Simulation summary

A C atom (bonded to 3 H and C; one of 6 alike) of intact adsorbed SiH2(NHtBu)2 on fluorinated (-111) face of monoclinic-phase HfO$_2$ carrying 18.3 fluorine atoms per square nanometer (adsorption density 0.76 nm⁻²) was studied in r2SCAN ΔSCF on r2SCAN+rVV10 geometries (remark: its lab check passed, but had no case like this; the surface is metastable, as it has a lower form; a bond of the surface opens), where its core-level C 1s binding energy (from the vacuum level of the adsorbate-free surface, calibrated to one measured line) equals 289.98 eV. An interstitial silicon atom in α-Ga$_2$O$_3$ in R-3c (q = +4) was studied in HSE06 (partly with r2SCAN force constants) + T-matrix (remark: not checked against measurements; the defect's scattering is probably a little low; a charged defect's resonance can depend on the cell's size), where its lowest resonant phonon-scattering frequency (sharp or broad, from the scattering phase shifts) equals 3.1 THz. Sodium substituting for aluminum in wurtzite AlN in P6$_3$mc (charge +1, spin 3/2, about C3v symmetry, nucleus: Al with 4 N at 1.87 to 1.88 Å, 1.88 Å from the atom with the most spin, mean of 6 alike) was studied in PBEsol on HSE06 geometries, where its quadrupole coupling eQVzz/h of ²⁷Al equals 2.93 MHz and its net spin on the atom (in its Voronoi cell) equals 0.000 electrons. Within RPBE//r2SCAN+rVV10, the reaction OH* + tBuOH → OtBu* + H2O (surface group's replacement) on hydroxylated hexagonal La$_2$O$_3$(0001) at a coverage of 10.0 OH per nm² (1.20 nm² surface cell) (remark: not checked against measurements) is found to have an adsorption energy before reaction (negative if bound) of -0.17 eV. an adlayer of CuCp on Al/Cu-terminated η2-CuAl(001) (axes b < c < a) (1.48 nm² cell) was studied in RPBE//rev-vdW-DF2 (remark: not checked against measurements), where its mean formation energy per adsorbate (4.7 per nm², against Cu(s), CH4(g) and H2(g)) equals 7.34 eV. An ordered monolayer of the carboxylic acid C13H10O2 (R-COOH → RCOO* + H*, R = biphenyl-4-yl, H* on a surface anion) on clean rutile SnO$_2$(110) slab was studied in BEEF-vdW on rev-vdW-DF2 geometries (remark: not checked against measurements; sensitive to the slab's thickness; a small difference, which magnifies errors), where its reaction energy per added molecule (on going from 2.33 to 3.11 per nm², negative if favourable) equals -2.0 eV. Within r2SCAN+rVV10 on rescaled PBEsol geometries, the O adatom on the (111) surface of Ir in Fm-3m (unreconstructed stepped (332) surface with 12.5 Å wide terraces separated by close-packed, {111}-microfaceted B steps, one O every 8.1 Å along the step direction) (remark: this method missed its lab check) is found to have a binding energy to the step (from its best terrace site to its best step site, positive if it gathers at steps) of 0.65 eV, a change in the step energy per length (on moving the O from the terrace to the step) of -80 meV/Å, a log10 of the ratio of its best step site's occupancy to its best terrace site's (dilute Boltzmann estimate at 25 °C) of 11.0, a log10 of the ratio of its best step site's occupancy to its best terrace site's (dilute Boltzmann estimate at 200 °C) of 6.9 and a log10 of the ratio of its best step site's occupancy to its best terrace site's (dilute Boltzmann estimate at 400 °C) of 4.9. An interstitial zinc atom in beta-Si$_3$N$_4$ (neutral defects, 1 × 10²⁰ cm⁻³, directionally averaged) was studied in HSE06 (partly with r2SCAN force constants) + T-matrix and Boltzmann transport (remark: the same calculation in r2SCAN missed its lab check; this method makes the pure crystal's conductivity far too high; a defect's relative effect may be much too large; rough, as an atom is too loosely held to be harmonic), where its reduction of the lattice thermal conductivity at 300 K equals 43 %. Within r2SCAN ΔSCF on r2SCAN+rVV10 geometries, an O atom (in C5H15N2O3Sn; bonded to O and Sn) of the adsorbed product of the step O-SnMe(NMe2)2* + O3 → O-Sn(NMe2)2(OOOMe)* (earlier: SnMe(NMe2)3 binds at O-H and loses NMe2 as HNMe2) on α-cristobalite SiO$_2$(101) slab with single (Q3) silanols at a coverage of 4.9 nm⁻² (adsorption density 0.61 nm⁻²) (remark: not checked against measurements; the product may have lower forms) is found to have an initial-state part of the O 1s shift (relative to O bonded to O in gaseous O3) of -1.27 eV. An O atom (bonded to 1 Ga and 2 Zn; to 1 Ga and 3 Zn without the defect; 2.82 Å from the defect) at an O vacancy holding two H (charge +2; as one H on metal and a hydroxyl; the missing O was bonded to 2 Ga and 1 Zn; nearest metals Zn at 1.7 Å, Ga at 1.8 Å, Ga at 3.1 Å, Ga at 3.3 Å and Ga at 3.3 Å) in amorphous GaZnO_x (Ga/Zn = 2/1) was studied in DFT (r2SCAN) (remark: such values missed their lab check; a learned potential made the glass; includes a lasting rearrangement of the glass), where its quadrupole coupling C_Q of ¹⁷O equals 4.55 MHz and its field-gradient asymmetry η equals 0.22. The band of the symmetric N-C stretch of CH3 bonded to N (one mode per cell) at the reacting site after the step Ge-H* + SiMe3(NMe2) → Ge-NMe2* + SiHMe3 on H–Ge(100)(2×1) with one Ge–H bond per dimer atom (cell area 1.3 nm²) was studied in rev-vdW-DF2 (remark: the product may have lower forms), where its mean length of the stretching bonds equals 1.457 Å. An O atom (bonded to 1 In and 2 Ga; 3.83 Å from the defect) at interstitial H (charge -1; as H on metal; nearest metals Ga at 1.6 Å, In at 2.0 Å, Zn at 3.0 Å, Ga at 3.1 Å and In at 3.5 Å) in amorphous In-Ga-Zn oxide (In:Ga:Zn = 2:3:1) was studied in HSE06 on r2SCAN geometries (remark: such values missed their lab check; a learned potential made the glass; usually not the lowest form at this charge; includes a lasting rearrangement of the glass), where its quadrupole coupling C_Q of ¹⁷O equals 5.95 MHz.